## CdHgZn6Se8 [P-42m]
MACE-MPA-0 (machine-learned potential) results
Voigt–Reuss–Hill shear modulus: 20.64 GPa
Young's modulus E in the Hill approximation: 54.61 GPa
C11: 66.75 GPa
C12: 43.59 GPa
C13: 43.60 GPa
C33: 66.75 GPa

## NiPtSi4 [P4/mmm]
MACE-MPA-0 (machine-learned potential) results
Voigt–Reuss–Hill shear modulus: 26.13 GPa
Young's modulus E in the Hill approximation: 73.93 GPa
ΔH_mix relative to NiSi₂ (Fm3̄m) and PtSi₂ (Fm3̄m): 14.79 meV/atom
Hill-averaged Poisson ratio: 0.414
aggregate compressional wave velocity V_P: 5.144 km/s
shear sound speed (polycrystalline): 1.965 km/s

## Zn₂Ge₃O₈ [C2/m, #12]
rigid-ion Morse (force field) results
Voigt–Reuss–Hill shear modulus: 62.53 GPa
Young's modulus E in the Hill approximation: 166.5 GPa
Hill-averaged Poisson ratio: 0.332
aggregate compressional wave velocity V_P: 6.509 km/s
shear sound speed (polycrystalline): 3.267 km/s
Debye temperature derived from elastic moduli: 499.9 K

## AgSbO₂ [P2₁/m, #11]
SevenNet-l3i5 (machine-learned potential) results
Voigt–Reuss–Hill shear modulus: 10.24 GPa
Young's modulus E in the Hill approximation: 27.00 GPa
largest normal-mode wavenumber at the simulation cell's Brillouin-zone center: 623.5 cm⁻¹
Hill-averaged Poisson ratio: 0.319
aggregate compressional wave velocity V_P: 2.567 km/s
shear sound speed (polycrystalline): 1.324 km/s

## GaAl3PSb3 [R3m]
PET-OMat-S (machine-learned potential) results
Voigt–Reuss–Hill shear modulus: 28.75 GPa
Young's modulus E in the Hill approximation: 72.81 GPa
C11: 93.33 GPa
C12: 33.63 GPa
C13: 26.54 GPa
C33: 107.9 GPa

## Y4Al5Zn [Amm2]
PET-MAD-S 1.6 (machine-learned potential) results
Voigt–Reuss–Hill shear modulus: 41.29 GPa
Young's modulus E in the Hill approximation: 100.9 GPa
largest normal-mode wavenumber at the simulation cell's Brillouin-zone center: 374.6 cm⁻¹
ΔH_mix relative to Y₂Al₃ (Cmcm) and Y₂Zn₃ (Cmcm): -8.835 meV/atom
Hill-averaged Poisson ratio: 0.222
aggregate compressional wave velocity V_P: 5.304 km/s

## zirconium gold gallium nitride (Zr₄AuGaN₂) [P6̄m2, #187]
PET-OMAD-S (machine-learned potential) results
Voigt–Reuss–Hill shear modulus: 68.37 GPa
Young's modulus E in the Hill approximation: 177.7 GPa
C11: 233.4 GPa
C12: 95.21 GPa
C13: 108.6 GPa
C33: 236.6 GPa

## InGeS3 [C2/m]
MACE-MPA-0+D3(BJ) (machine-learned potential) results
Voigt–Reuss–Hill shear modulus: 15.66 GPa
Young's modulus E in the Hill approximation: 40.66 GPa
Hill-averaged Poisson ratio: 0.299

## BaAuSn [Imm2]
PET-OMat-S (machine-learned potential) results
Voigt–Reuss–Hill shear modulus: 22.31 GPa
Young's modulus E in the Hill approximation: 56.71 GPa
Hill-averaged Poisson ratio: 0.271
aggregate compressional wave velocity V_P: 2.922 km/s
shear sound speed (polycrystalline): 1.638 km/s
Debye temperature derived from elastic moduli: 174.4 K

## intermetallic ZrNbV₄Ir₂ [Pm, #6]
PET-MAD-S 1.6 (machine-learned potential) results
Voigt–Reuss–Hill shear modulus: 85.21 GPa
Young's modulus E in the Hill approximation: 221.5 GPa
largest normal-mode wavenumber at the simulation cell's Brillouin-zone center: 325.6 cm⁻¹
ΔH_mix relative to ZrNb₅Ir₂ (P4̄m2) and ZrV₅Ir₂ (P4̄m2): 17.43 meV/atom
Hill-averaged Poisson ratio: 0.300
aggregate compressional wave velocity V_P: 5.325 km/s

## ordered Ba₀.₂₅Sr₀.₅Ca₀.₂₅MgCoGa₂ [I4/mmm, #139]
MACE-MPA-0 (machine-learned potential) results
Voigt–Reuss–Hill shear modulus: 29.59 GPa
Young's modulus E in the Hill approximation: 74.84 GPa
largest normal-mode wavenumber at the simulation cell's Brillouin-zone center: 351.1 cm⁻¹
ΔH_mix relative to BaSrMg₂Co₂Ga₄ (P4/mmm) and SrCaMg₂Co₂Ga₄ (P4/mmm): 0.323 meV/atom
Hill-averaged Poisson ratio: 0.265
aggregate compressional wave velocity V_P: 4.366 km/s

## intermetallic Ti₂TaCo₃ [P4/mmm, #123]
SevenNet-l3i5 (machine-learned potential) results
Voigt–Reuss–Hill shear modulus: 17.65 GPa
Young's modulus E in the Hill approximation: 51.14 GPa
C11: 181.4 GPa
C12: 161.3 GPa
C13: 156.3 GPa
C33: 187.4 GPa

## intermetallic TaV₃Pt₄ [Fmm2, #42]
SevenNet-0 (machine-learned potential) results
Voigt–Reuss–Hill shear modulus: 28.73 GPa
Young's modulus E in the Hill approximation: 82.60 GPa
largest normal-mode wavenumber at the simulation cell's Brillouin-zone center: 212.4 cm⁻¹
ΔH_mix relative to VPt (Pmma) and TaPt (Pmma): -32.83 meV/atom
Hill-averaged Poisson ratio: 0.438
aggregate compressional wave velocity V_P: 4.117 km/s

## intermetallic SrLa₅Ag₆ [Cmmm, #65]
MACE-MPA-0 (machine-learned potential) results
Voigt–Reuss–Hill shear modulus: 17.13 GPa
Young's modulus E in the Hill approximation: 45.53 GPa
Hill-averaged Poisson ratio: 0.329
aggregate compressional wave velocity V_P: 3.105 km/s
shear sound speed (polycrystalline): 1.568 km/s
Debye temperature derived from elastic moduli: 171.6 K

## Sr₄Ni₂AgAuAl₈ [Cm, #8]
MACE-MPA-0 (machine-learned potential) results
Voigt–Reuss–Hill shear modulus: 32.27 GPa
Young's modulus E in the Hill approximation: 80.37 GPa
largest normal-mode wavenumber at the simulation cell's Brillouin-zone center: 337.2 cm⁻¹
ΔH_mix relative to Sr₂NiAuAl₄ (Amm2) and Sr₂NiAgAl₄ (Amm2): 0.811 meV/atom
Hill-averaged Poisson ratio: 0.245
aggregate compressional wave velocity V_P: 4.545 km/s

## LaY2BiTe2 [C2/m]
PET-OMAD-S (machine-learned potential) results
Voigt–Reuss–Hill shear modulus: 21.82 GPa
Young's modulus E in the Hill approximation: 58.44 GPa
ΔH_mix relative to Y₃BiTe₂ (Immm) and La₃BiTe₂ (Immm): 6.771 meV/atom
Hill-averaged Poisson ratio: 0.339
aggregate compressional wave velocity V_P: 3.545 km/s
shear sound speed (polycrystalline): 1.748 km/s